[r2SCAN ΔSCF on r2SCAN+rVV10 geometries] hydroxylated (-111) surface of monoclinic HfO2 with 2.3 terminal and 2.3 bridging OH groups per nm², C atom (bonded to O and 2 C; one of 2 alike) of intact adsorbed 2,2,6,6-tetramethyl-3,5-heptanedione (enol), at a coverage of 0.57/nm² (remark: not checked against measurements; at best metastable, as a reacted form is lower): initial-state part of the C 1s shift (relative to C bonded to O and 2 C in gaseous Hthd, a mean over 2 such atoms) = 1.40 eV
[DD-PBE0] substitutional fluorine impurity (F_O) in an amorphous oxide of In and Ga in the atomic ratio 1:2, mean of the values at the individual sites (remark: a learned potential made the glass; not checked against measurements): Fermi level, counted upwards from the conduction band minimum, at which the ion takes two electrons and parts into a neutral O vacancy and a distant ion (charge +1) = 0.01 eV
[HSE06 ΔSCF on r2SCAN+rVV10 geometries] hydroxylated wurtzite ZnO(0001), with 5.6 bridging OH per nm², surface Zn atom (bonded to 3 O, and to O of the adsorbate; 1.2 Å below the adsorbate-free surface's top heavy atom) beside the adsorbed product of the step O-InMe(dmp)* + H2O → O-In(OH)(dmp)* + CH4 (earlier: InMe2(dmp) binds at O-H and loses Me as CH4; dmp = 3-dimethylaminopropyl), coverage 0.92 per nm² (remark: its lab check passed, but had no case like this; the slab has an unscreened polarization field; the slab's own field lowers the top's lines by roughly 0.2 eV against the substrate's; its calibration, in a metal, may not carry over; the product may have lower forms): Zn 2p3/2 binding energy (referenced to the vacuum level of the adsorbate-free surface, calibrated to one measured line) = 1024.15 eV
[r2SCAN+rVV10] amorphous Ta2O5, one triplet O2 molecule, at one cell's lowest site, centred 2.45 Å from the nearest atom of the undisturbed glass, closest contact O to O 2.60 Å, at rest (remark: a learned potential made the glass; the search can miss sites where the gas takes an electron or reacts): molecular Bader charge = -0.06 e, ratio of the molecule's spin magnetic moment to its gas-phase value = 0.97, internuclear distance of the molecule's bond = 1.224 Å, maximum host-atom displacement = 0.23 Å, deformation energy of the glass = 0.09 eV
[r2SCAN+rVV10//rev-vdW-DF2] Si3H8* dissociation into SiH3SiH2SiH2* and H* on the Si-terminated (112) surface of tetragonal WSi2 with 14.5 preadsorbed F atoms per nm², lateral cell area: 1.24 nm² (remark: the same calculation in rev-vdW-DF2 missed its lab check on clean surfaces' barriers; the surface itself rearranges; the layer rearranges into a lower form than its reference; the layer has a lower arrangement that the search missed; counts from the reactant's rearranged layer; the top may be too high, as its layer is in a higher form than the reactant's; may include a further rebuilding of the surface): forward barrier Ea,fwd, referenced to the adsorbed reactant = 1.64 eV
[HSE06 hybrid DFT] diamond (carbon), Zn_{i} center (remark: a lower state may be missing; not converged with the cell's size; the host's gap may be too narrow; this method missed its lab check): acceptor ionization energy (-/0) = 2.68 eV, transition level ε(-/0) measured down from the CBM = 2.62 eV, transition level ε(2-/-) measured from the VBM = 4.88 eV, transition level ε(2-/-) measured down from the CBM = 0.41 eV
[HSE06 hybrid DFT] zinc-blende gallium arsenide, Te_{As}-V_{As} complex, net spin moment: 1 μB for charge +1, 0 μB for charge 0 (remark: one charge is never the lowest (negative U); other motions may carry the capture; one vibration describes it poorly; from an extrapolated curve; such barriers missed their lab check, and real ones can be far lower): nonradiative electron capture barrier in the Marcus approximation, charge state +1 before capture = 0.16 eV
[r2SCAN+rVV10] amorphous Si4O5N2, reaction Si-O + H2 → Si-H + H-O of one molecule with one Si-O bond, at one 1.62 Å bond picked as typical, with the attacked Si bonded to 3 O and 1 N, and the leaving O to 2 Si at an angle of 124° to the bond (remark: a learned potential made the glass; the attacked bond doesn't fully break): zero-point energy (ZPE) contribution to the transition state energy, referenced to the isolated molecule and the empty glass = 0.14 eV, ΔE_ZPE for the reaction (starting from the free gas and the empty glass) = 0.27 eV
[HSE06 hybrid DFT] zinc-blende GeSi, vanadium interstitial, an ordered alloy, charge 0, spin 1/2, about C3v symmetry, nucleus: Si with 4 Ge at 2.40 Å, 8.21 Å from the atom with the most spin, mean of 6 alike (remark: the ground state is unsure; the isotropic part lacks core polarization): smallest-magnitude principal value of the ²⁹Si hyperfine tensor = 6.29 MHz, intermediate-magnitude principal value of the ²⁹Si hyperfine tensor = 6.44 MHz, ²⁹Si A-tensor eigenvalue of greatest magnitude = 6.87 MHz
[PBEsol + Kubo-Greenwood] Al3Sc (Pm-3m), randomly placed Sb atoms on Al sites, 2.9 per 100 lattice sites, or 4% of the Al sites, atoms at rest, averaged over directions (remark: the extrapolation to zero broadening is over 20% unsure): ρ_res = 9.0 μΩ-cm, residual resistivity per unit defect concentration = 3.1 μΩ cm per % of sites
[DD-PBE0 on HSE06 geometries] monoclinic zirconia, Nb_{Zr}-V_{O} complex, charge -1, spin 1, on the O site with 4 Zr at a mean 2.21 Å, about C1 symmetry, nucleus: Zr with 6 O at 2.01 to 2.32 Å, 3.3 Å from the atom with the most spin: Voronoi spin population of the atom = -0.007 electrons
[HSE06 on r2SCAN geometries] amorphous ternary oxide containing indium and zinc in a mole ratio of 1 to 2, O atom (bonded to 2 In and 2 Zn; to 2 In and 1 Zn without the defect; 2.75 Å from the defect) at interstitial H (charge -1; as a hydroxyl; nearest metals Zn at 2.4 Å, Zn at 2.4 Å, Zn at 2.4 Å, Zn at 2.4 Å and In at 2.5 Å) (remark: such values missed their lab check; a learned potential made the glass; it may ionize in a larger cell; metals trap two of the electrons, and in HSE06 such forms are almost never as stable as charge +1): nuclear quadrupole coupling constant C_Q of ¹⁷O = 2.51 MHz
[r2SCAN with semicore states] amorphous ternary oxide containing gallium and zinc in a mole ratio of 2 to 1, Zn atom (bonded to 4 O at 1.90 to 2.15 Å), pristine, quenched model 3 (remark: such values missed their lab check; a learned potential made the glass; the sign means little, as η is near 1): C_Q (e²qQ/h) of ⁶⁷Zn = 22.3 MHz
[PBEsol on HSE06 geometries] α-Al2O3 (R-3c), La on Al's site next to Zn on Al's site, charge 0, spin 1/2, about C1 symmetry, nucleus: Al with 6 O at 1.80 to 1.98 Å, 1.97 Å from the atom with the most spin (remark: the isotropic part lacks core polarization): isotropic hyperfine parameter a for ²⁷Al = -12.3 MHz, axial part b of the aluminum-27 hyperfine interaction (A∥ = A_iso + 2b) = 0.66 MHz
[r2SCAN-D4/SMD//B3LYP-D4 with no outer waters] aqueous conversion of [Co(C2H3O2)(OH)(H2O)4]⁺ (octahedral, singlet, ligand bound by 1 carboxyl O) to [Co(C2H3O2)(OH)(H2O)3]⁺ (octahedral, quintet, ligand bound by 2 carboxyl O), balanced by liquid water; ligand, in any protonation state: acetate (remark: not checked against measurements): change in standard Gibbs free energy at 25 °C = 9.0 kJ/mol
[optB86b-vdW on r2SCAN geometries] trigonal diniobium nitride (Nb2N) (P-31m), vacancy-assisted lithium migration, Nb-site substitutional–vacancy pair, vacancy also on the Nb site (remark: not checked against measurements; activation energies built on it missed their lab check): barrier to migration parallel to the (001) plane = 3.03 eV, upper-bound activation energy for migration in three dimensions = 3.47 eV, highest transition-state energy among the impurity hops, referenced to the ground-state impurity–vacancy complex = 1.42 eV
[r2SCAN meta-GGA] excess fluorine atom in a-Cu50Ta50, in one cell, at the highest saddle of the easiest endless path, with nearby atoms Ta 2.12, Ta 2.17, Cu 2.27, Cu 2.32, Ta 2.34, Ta 2.66, Ta 2.72 Å away (remark: a learned potential made the glass): partial charge on fluorine from Bader analysis = -0.85 e, approximate volume change per added F atom = 9.0 Å^3, max. host atom displacement (Cu moves most) = 0.61 Å
[r2SCAN meta-GGA] B at the Ru(0001)/N-terminated wurtzite AlN(000-1) coincidence interface, one solute per 0.76 nm² of interface, lattice-matched at 4:3 surface cells with a 30° twist, mismatch strain of 0.5% and 0.5% taken up by AlN (remark: this method missed its lab check; an idealized interface, with no sites tried inside the AlN; includes a transfer of charge that parted faces wouldn't have): change in ideal work of separation per segregant atom, Rice-Wang thermodynamic model, segregant on the AlN fracture surface (negative if embrittling) = -3.40 eV, ΔW_sep/A, solute on the AlN fracture surface = -0.72 J m-2
[DD-r2SCAN] β-Ga2O3 (C2/m), S on O's site next to a vacancy of Ga, on the Ga site with 4 O neighbours at a mean 1.84 Å and the O site with 3 Ga neighbours at a mean 1.91 Å, net spin 1 μB at charge -2 and 0 μB at charge -3 (remark: one charge is never the lowest (negative U); such values missed their lab check): relaxation energy in charge state -2, from the equilibrium geometry of charge state -3 = 1.03 eV, Huang–Rhys factor S for relaxation in charge state -2 from the geometry of charge state -3 = 26, effective mode energy in charge state -2, one-dimensional -2/-3 configuration coordinate = 33 meV, relaxation energy in charge state -3, from the equilibrium geometry of charge state -2 = 1.03 eV, Huang–Rhys factor S for relaxation in charge state -3 from the geometry of charge state -2 = 26, effective mode energy in charge state -3, one-dimensional -2/-3 configuration coordinate = 33 meV
[RPBE//r2SCAN+rVV10] AlN(0001) with H covering the rest of the surface, reaction B(C2H5)3(g) + NH2* → NH(B(C2H5)2)* + C2H6(g) (exchange with a surface group; the two bonds swap partners) at a surface Al atom, H on three top atoms in four, a neighbouring Al bears H, 1.00 nm² cell (remark: not checked against measurements; includes a rearrangement of the surface; the surface rearranged as it relaxed): initial-state adsorption energy ΔE_ads (negative if energetically favourable) = 0.59 eV
[PBEsol on rescaled r2SCAN geometries] cubic copper (Cu) (Fm-3m), (100) cleavage through a layer of substitutional Sc on Cu sites, 3.92 Sc atoms/nm² (1 per 4 primitive surface cells), charge-neutral supercell, cleaved between atomic layers 1.79 Å apart (remark: the same calculation in r2SCAN missed its lab check): change in relaxed cleavage energy per scandium atom (energy of segregation from the crystal to the cleaved surface, negative means embrittlement) = -0.61 eV, relaxed (W_sep − W_sep,pure)/W_sep,pure = -10.5 %
[rev-vdW-DF2] subsurface F interstitial at the Sc-terminated ScSi(010) surface, axes c < a < b, the most weakly bound atom of an adsorbed layer of 10.3 F atoms/nm² (6 per cell), with the others left on the surface, most stable site up to 2.15 Å deep (remark: this method missed its lab check on pure metals; metastable, as a structure with another adatom moved lies lower): E − E(F on surface) = 1.20 eV
[r2SCAN+rVV10] NO adsorbed on β-Si3N4(0001) with 6.0 OH and 6.0 NH per nm², coverage 0.67 per nm², intact (remark: the surface is metastable, as it has a lower form): net Bader charge of the adsorbate = -0.01 e, adsorption-induced vacuum level shift = -0.05 eV, adsorbate spin magnetic moment from Hirshfeld partitioning (absolute value) = 0.96 Bohr magnetons
[harmonic transition-state theory on optB88-vdW//rev-vdW-DF2] the reaction SiH3Cl* → SiH2Cl* + H* on Ni-terminated δ-Ni2Si(100) (axes b < a < c) precovered with 5.7 CO per nm², 1.05 nm² cell (remark: the same calculation in rev-vdW-DF2 missed its lab check on clean surfaces' barriers; the layer rearranges into a higher form than its reference, and a lower one may exist): log10 kb (s⁻¹ per site, unit coverages) at 300 °C = 12.8, log10 γ (reaction probability per gas-phase collision with the surface, no blocking by the layer, 300 °C) = 0.0
[a mean-field microkinetic model on r2SCAN+rVV10//rev-vdW-DF2 (worse than guessing on published processes)] thermal ALD of Al3Ti on Al-terminated Al3Ti(110) from TiCpCl3, then Al(CH3)3, then H2, doses: 10 Pa for 2 s then 100 Pa for 10 s then 100 Pa for 10 s, with 5 s purges (remark: this model missed its lab check; the model has no sink for the precursor's carbon, so any that stays limits growth; the cycles deposit an excess of the co-reactant's metal, with solid C favoured; the co-reactant alone keeps depositing its own metal; not yet steady): net areal density of Al atoms added per cycle at 400 °C = 35 atoms/nm², net areal density of Ti atoms added per cycle at 400 °C = 0.00 atoms/nm²
[r2SCAN+rVV10] Q³ α-cristobalite SiO2(101) surface (4.9 SiOH nm⁻²), band of the bend of OH bonded to Si (the highest in wavenumber of 3 such; one mode per cell) at the reacting site before the step Hf-O-H* + TiCl4 → Hf-O-TiCl3* + HCl (earlier: HfCl4 binds at O-H and loses Cl as HCl, then H2O replaces the grafted group's Cl with OH, releasing HCl (three times)), A_cell = 1.6 nm² (remark: not checked against measurements): surface-normal component of the infrared intensity per cell = 45 km/mol
[ωB97M-V//ωB97X-D3(BJ)] gas-phase protolysis Al(CH3CH(CH3)O)(CH3)2 + CH3SH → Al(CH3S)(CH3)2 + CH3CH(CH3)OH: enthalpy change from reactants to products at 298 K = 35.3 kJ/mol, ΔG_rxn (100 °C, 1 bar) = 34.4 kJ/mol, ΔG_rxn (200 °C, 1 bar) = 33.7 kJ/mol, ΔG_rxn (300 °C, 1 bar) = 33.0 kJ/mol, ΔG_rxn (400 °C, 1 bar) = 32.2 kJ/mol
[LC-ωPBE-D3(BJ)/SMD//B3LYP-D4] OH⁻-induced splitting of SiF3-OSiH3 (SiO2 model cluster) at its Si–O bond under aqueous conditions, 6 additional explicit water molecules, 1 M etchant, associative mechanism (remark: this method missed its lab check): Gibbs energy at 25 °C of the fifth transition state, in which the silicon–oxygen bond breaks, measured from the separate reactants = -34.1 kJ/mol, ΔG of the product complex vs. separated reactants (25 °C) = -64.9 kJ/mol
[HSE06 hybrid DFT] α-gallium nitride, Ir_{Ga} center, most favourable atomic arrangement for each defect charge (remark: a doubtful electronic state; it may have changed its form; not checked against measurements): Fermi level above EV at which the stable charge state changes between +1 and 0, with -2% biaxial strain in the (001) plane = 1.908 eV
[PBEsol on r2SCAN geometries] hexagonal AlCTa2 (P6_3/mmc), Sn_{Al} center (remark: not checked against measurements): heat of solution of tin (references: bulk Sn and bulk Al) = 0.47 eV
[ωB97X-D3(BJ)] transition state of the gas-phase silylation Rh(Me-amd)(CO)2 + Si2H6 → Rh(SiH3)(CO)2 + SiH3N(C(CH3)(NCH3))(CH3), singlet path, step 1 of 2; Me-amd: N,N'-dimethylacetamidinate: Si-N internuclear distance for the bond formed in going from reactants to products = 2.85 Å, MBO of the Si–N bond that forms in the reaction = 0.00
[PBE0-D3(BJ) on r2SCAN+rVV10 geometries] a-As2Se3, reaction As-Se + HCl → As-Cl + H-Se of one molecule with one As-Se bond, single site chosen for a low-energy TS and product: bond length 2.43 Å, As under attack bound to 3 Se, departing Se bound to 2 As with a bond angle of 88° (remark: the same calculation in r2SCAN+rVV10 missed its lab check on reaction energies; a learned potential made the glass): energy of reaction from the separated gas molecule and glass, negative when energetically favored = -0.31 eV